Calculated properties

* reaction Al(Me-amd)(CH3)2* → Al(Me-amd)(CH3)* + CH3* on Rh(111), Me-amd: N,N'-dimethylacetamidinate: harmonic transition-state theory on optB88-vdW//rev-vdW-DF2 (remark: the same calculation in rev-vdW-DF2 missed its lab check on barriers) log10 of the forward rate constant in s⁻¹ (200 °C) 10.2, log10 of the forward rate constant in s⁻¹ (300 °C) 10.7, log10 of the forward rate constant in s⁻¹ (400 °C) 11.0, log10 of the backward rate constant in s⁻¹ (300 °C, per site at unit coverages) 7.4, log10 of the reaction probability per collision from the gas (300 °C) 0.0
* elementary step CCHCHCCCO* + * → CCHCHCC* + CO* on Mo(111): harmonic transition-state theory on optB88-vdW//rev-vdW-DF2 (remark: the same calculation in rev-vdW-DF2 missed its lab check on barriers; the barrier may be too low, as DFT didn't follow the whole path) log10 of the forward rate constant in s⁻¹ (200 °C) 6.7, log10 of the forward rate constant in s⁻¹ (300 °C) 7.9, log10 of the forward rate constant in s⁻¹ (400 °C) 8.7, log10 of the backward rate constant in s⁻¹ (300 °C, per site at unit coverages) 4.8
* the reaction AlBr3* → AlBr2* + Br* on Al-terminated Al3Ti(110): harmonic transition-state theory on RPBE//rev-vdW-DF2 log10 of the forward rate constant in s⁻¹ (200 °C) 11.4, log10 of the forward rate constant in s⁻¹ (300 °C) 11.6, log10 of the forward rate constant in s⁻¹ (400 °C) 11.7, log10 of the backward rate constant in s⁻¹ (300 °C, per site at unit coverages) 11.1, log10 of the reaction probability per collision from the gas (300 °C) 0.0
* reaction Al(CH3)3F* → Al(CH3)3* + F* on Al-terminated RuAl(100) precovered with 16.7 F per nm², 1.07 nm² cell: harmonic transition-state theory on RPBE//rev-vdW-DF2 (remark: the surface itself rearranges; an adsorbed state may be short-lived; the barrier may be far too high, as the path may not begin at the reactant's lowest pose; the saddle has no imaginary mode on a rigid slab; the layer rearranges into a higher form than its reference, and a lower one may exist; the search may have missed a lower arrangement of the layer) log10 of the forward rate constant in s⁻¹ (200 °C) 2.3, log10 of the forward rate constant in s⁻¹ (300 °C) 4.0, log10 of the forward rate constant in s⁻¹ (400 °C) 5.2, log10 of the backward rate constant in s⁻¹ (300 °C, per site at unit coverages) 5.1
* elementary step cyclo[CCHCHCHCHCH]* + O* -> cyclo[CCCHCHCHCH]* + OH* on the Ru(10-15) surface: harmonic transition-state theory on rev-vdW-DF2 (remark: this method missed its lab check on barriers) log10 of the forward rate constant in s⁻¹ (200 °C, per site at unit coverages) -3.3, log10 of the forward rate constant in s⁻¹ (300 °C, per site at unit coverages) -0.5, log10 of the forward rate constant in s⁻¹ (400 °C, per site at unit coverages) 1.5, log10 of the backward rate constant in s⁻¹ (300 °C, per site at unit coverages) 3.2
* Mo(NH)(PF3)3* dissociation to Mo(PF3)3* + NH* on β-Mo2N(001) (Mo/N termination): harmonic transition-state theory on RPBE//rev-vdW-DF2 log10 of the forward rate constant in s⁻¹ (200 °C) 9.3, log10 of the forward rate constant in s⁻¹ (300 °C) 10.1, log10 of the forward rate constant in s⁻¹ (400 °C) 10.6, log10 of the backward rate constant in s⁻¹ (300 °C, per site at unit coverages) 8.1
* surface reaction AlH(CH2CHCH2)_ads → Al(CH2CHCH2)_ads + H_ads on RhAl(110), Al/Rh termination: harmonic transition-state theory on rev-vdW-DF2 (remark: this method missed its lab check on barriers) log10 of the forward rate constant in s⁻¹ (200 °C) 13.0, log10 of the forward rate constant in s⁻¹ (300 °C) 13.0, log10 of the forward rate constant in s⁻¹ (400 °C) 13.0, log10 of the backward rate constant in s⁻¹ (300 °C, per site at unit coverages) 12.3
* the reaction CH3CH(CH3)NCHCH3* → CH3CH(CH3)NCCH3* + H* on Ni/Si-terminated NiSi(111): harmonic transition-state theory on optB88-vdW//rev-vdW-DF2 (remark: the same calculation in rev-vdW-DF2 missed its lab check on barriers) log10 of the forward rate constant in s⁻¹ (200 °C) 8.4, log10 of the forward rate constant in s⁻¹ (300 °C) 9.3, log10 of the forward rate constant in s⁻¹ (400 °C) 10.0, log10 of the backward rate constant in s⁻¹ (300 °C, per site at unit coverages) 6.6, log10 of the reaction probability per collision from the gas (300 °C) 0.0
* surface decomposition of CNH2* to CNH* + H* on the Si termination of NiSi2(111): harmonic transition-state theory on r²SCAN+rVV10//rev-vdW-DF2 (remark: the same calculation in rev-vdW-DF2 missed its lab check on barriers) log10 of the forward rate constant in s⁻¹ (200 °C) 6.6, log10 of the forward rate constant in s⁻¹ (300 °C) 7.7, log10 of the forward rate constant in s⁻¹ (400 °C) 8.5, log10 of the backward rate constant in s⁻¹ (300 °C, per site at unit coverages) 4.3
* conversion of surface-bound Zn(C2H5)2 and IrCl(CO)3 into surface-bound Zn(C2H5)2Cl and Ir(CO)3 on Ir(111): harmonic transition-state theory on optB88-vdW//rev-vdW-DF2 (remark: the same calculation in rev-vdW-DF2 missed its lab check on barriers; a reactant or product has no intact minimum; further bonds break past the saddle) log10 of the forward rate constant in s⁻¹ (200 °C, per site at unit coverages) 12.9, log10 of the forward rate constant in s⁻¹ (300 °C, per site at unit coverages) 12.9, log10 of the forward rate constant in s⁻¹ (400 °C, per site at unit coverages) 12.8
* reaction NH* + O* → OH* + N* on Si-terminated hexagonal MoSi2(10-11): harmonic transition-state theory on rev-vdW-DF2 (remark: this method missed its lab check on barriers) log10 of the forward rate constant in s⁻¹ (200 °C, per site at unit coverages) 4.2, log10 of the forward rate constant in s⁻¹ (300 °C, per site at unit coverages) 5.9, log10 of the forward rate constant in s⁻¹ (400 °C, per site at unit coverages) 7.1, log10 of the backward rate constant in s⁻¹ (300 °C, per site at unit coverages) 13.1
* the reaction CH3CCH* → CH3CC* + H* on Al-terminated θ-CuAl2(001): harmonic transition-state theory on rev-vdW-DF2 (remark: this method missed its lab check on barriers) log10 of the forward rate constant in s⁻¹ (200 °C) -1.5, log10 of the forward rate constant in s⁻¹ (300 °C) 1.1, log10 of the forward rate constant in s⁻¹ (400 °C) 3.0, log10 of the reaction probability per collision from the gas (300 °C) 0.0